1. orthorhombic SiS2 (space group Ibam), (100) surface, ending in S over Si, from the bulk band edges: HSE06 conduction band minimum below the vacuum level 3.0 eV
2. wurtzite-stannite Cu2CdSiSe4(110) surface, terminated by CdSe over CuSe, from the bulk band edges: r2SCAN conduction band minimum below the vacuum level 4.0 eV
3. Lu2Ti2O7(001) surface (space group C2/m), terminated by half a plane of O over Ti, from the bulk band edges: HSE06 conduction band minimum below the vacuum level 2.9 eV
4. AgMg2AlTe4(110) surface (space group I-42m), terminated by Te over 2 Mg, from the bulk band edges: r²SCAN+rVV10 conduction band minimum below the vacuum level 3.5 eV
5. Na2CdCl4(110) surface (space group Pbam), terminated by Na over Cl, from the bulk band edges: r2SCAN conduction band minimum below the vacuum level 2.7 eV
6. Ru2SeS3 (space group P21), (100) surface, ending in SeS over 2 Ru, from the bulk band edges: HSE06 conduction band minimum below the vacuum level 4.3 eV
7. BaSn2O3 (space group C2/c), (010) surface, ending in Ba over O, from the bulk band edges: HSE06 conduction band minimum below the vacuum level 0.4 eV
8. Cu2Mg7O9(1-21) surface (space group P-1), terminated by 2 O over Cu2Mg7O5, from the bulk band edges: r2SCAN conduction band minimum below the vacuum level 3.3 eV
9. Ba3Ga2N4(111) surface (space group Pnna), terminated by Ba over Ga and N, from the bulk band edges: r2SCAN conduction band minimum below the vacuum level 0.1 eV
10. Ba3Mn2IrO9(10-14) surface (space group R-3m), terminated by Mn2O2 over 2 O, from the bulk band edges: r2SCAN conduction band minimum below the vacuum level 4.3 eV
11. Ag2CuAsS4(110) surface (space group I-4), terminated by half a plane of AgCu over S, from the bulk band edges: HSE06 conduction band minimum below the vacuum level 4.7 eV
12. ordered Ga0.25Al0.75N(010) surface (space group Pm), terminated by GaAlN2 over Al2N2, from the bulk band edges: HSE06 conduction band minimum below the vacuum level 1.8 eV
13. FeSnF4(100) surface (space group P-1), terminated by F over Fe, from the bulk band edges: r²SCAN+U conduction band minimum below the vacuum level 2.8 eV
14. antimonselite (Sb2Se3), (100) slab, terminated by Se over Sb, from the bulk band edges: HSE06 conduction band minimum below the vacuum level 4.3 eV [measured: Sb2Se3 (Pnma): electron affinity = 4.15 eV]
15. spinel Co3S4(100) surface, terminated by Co over 2 S, from the bulk band edges: r2SCAN conduction band minimum below the vacuum level 5.2 eV
16. Ca2Bi2O5(100) surface (space group P-1), terminated by Bi over O, from the bulk band edges: HSE06 conduction band minimum below the vacuum level 1.2 eV
17. SrCu2O3(101) surface (space group Cmmm), terminated by SrCu2O3 over SrCu2O3, from the bulk band edges: r2SCAN conduction band minimum below the vacuum level 3.4 eV
18. BeB2C2(010) surface (space group Pmmn), terminated by Be over B4C4, from the bulk band edges: r2SCAN conduction band minimum below the vacuum level 3.3 eV
19. LiInNb3Cl9(001) surface (space group P-1), terminated by Cl over In and Cl, from the bulk band edges: HSE06 conduction band minimum below the vacuum level 3.6 eV
20. filled skutterudite UFe4P12(110) surface, terminated by 2 P over Fe2P2, from the bulk band edges: r2SCAN conduction band minimum below the vacuum level 4.8 eV
21. C8H12Li2N2O13 (space group P21/m), (10-1) surface, ending in O over 2 H, from the bulk band edges: HSE06 conduction band minimum below the vacuum level 4.0 eV
22. BiSiTe3(11-26) surface (space group P-31m), terminated by Te (out of BiSiTe3) over Si0.5Te1.5 (out of BiSiTe3), BiSi0.5Te1.5 (out of BiSiTe3), BiSiTe2 (out of BiSiTe3) and BiSiTe3, from the bulk band edges: r²SCAN+rVV10 conduction band minimum below the vacuum level 4.1 eV
23. WTeO6(01-12) surface (space group R-3), terminated by half a plane of O over 2 O and WTe, from the bulk band edges: HSE06 conduction band minimum below the vacuum level 6.0 eV
24. MgS(01-12) surface (space group R3m), terminated by half a plane of S over Mg, S and Mg, from the bulk band edges: r2SCAN conduction band minimum below the vacuum level 2.6 eV
25. Ba4Ti3O10(001) surface (space group I4/mmm), terminated by BaO over TiO2, from the bulk band edges: HSE06 conduction band minimum below the vacuum level 0.5 eV
26. SrAu2O4 (space group I41/a), (121) surface, ending in O over O and Sr, from the bulk band edges: r2SCAN conduction band minimum below the vacuum level 3.9 eV
27. Ba2Ti3O8(100) surface (space group C2/m), terminated by Ba over O, from the bulk band edges: HSE06 conduction band minimum below the vacuum level -1.0 eV
28. Na2Mn3Cl8(10-11) surface (space group R-3m), terminated by half a plane of Cl over Mn, from the bulk band edges: r²SCAN+U conduction band minimum below the vacuum level 3.0 eV
29. ZnCoPdO4 (space group Imma), (110) surface, ending in CoPdO4 over Zn, from the bulk band edges: r2SCAN conduction band minimum below the vacuum level 5.6 eV
30. Sb3AsTe6 (space group P21/m), (001) surface, ending in Te over Sb, Te and Te, from the bulk band edges: r²SCAN+rVV10 conduction band minimum below the vacuum level 4.3 eV
31. ZnInGaSe4 (space group I-4), (110) surface, ending in half a plane of InSe2 over Se, from the bulk band edges: r²SCAN+rVV10 conduction band minimum below the vacuum level 4.6 eV
32. pyrite-type SnO2 (space group Pa-3), (110) surface, ending in O over Sn2O2, from the bulk band edges: r2SCAN conduction band minimum below the vacuum level 5.9 eV [measured: SnO2 (P42/mnm): electron affinity = 4.45 eV]